Computed values

* Ga dangling bond back-bonded to three N atoms near the SiO₂/GaN(11̄00) interface, 0.7 Å into the GaN from interface 2, total charge 0, reaction: Ga• + HF → Ga-F + H: HSE06 (remark: one path at one site in one model; an end point may not be fully relaxed; not checked against measurements) reaction energy 0.90 eV
* Mn_6/θ-TaN(0001) with 1 ML NH occupying the next N sites, energetically best arrangement flat on the substrate: PBEsol (remark: an idealized termination) minimum Mn–Mn distance within the cluster 2.44 Å, minimum distance to surface N atoms 2.03 Å, Σq_Bader over the cluster atoms 3.63 e, Hirshfeld net spin population N↑ − N↓ of the cluster 0.2 Bohr magnetons, binding energy of the cluster to the surface, relative to the free cluster in the same frozen geometry (positive if bound) 8.33 eV
* Mg adatom on free-standing O-doped 1H-MoSe₂ monolayer (one upper-face Se replaced by O), deposited from above, final relaxed position, 81 atoms in the periodic sheet: HSE06+rVV10 on r2SCAN+rVV10 geometries HOMO level, with the atom-side vacuum level as zero -4.57 eV, lowest unoccupied level relative to vacuum on the atom side -3.88 eV
* H-terminated Si(001)-(2×1) under +3.0% in-plane strain, neutral Bi atom on Si's site, lateral cell area of 2.51 nm²: HSE06-D3(BJ)//r2SCAN+rVV10 (remark: r2SCAN+rVV10 missed its lab check; its electronic state is in doubt) layer-9-to-top-layer segregation energy, negative values favour segregation 0.40 eV, segregation energy from layer 9 to layer 2, negative if favorable -0.13 eV, segregation energy from layer 9 to layer 3 (between dimer rows), negative if favorable -0.21 eV, third-layer segregation energy under a dimer row, referenced to the ninth layer, negative if favourable 0.16 eV, fourth-layer segregation energy between the dimer rows, referenced to the ninth layer, negative if favourable -0.12 eV, segregation energy from layer 9 to layer 4 (beneath a dimer row), negative if favorable 0.19 eV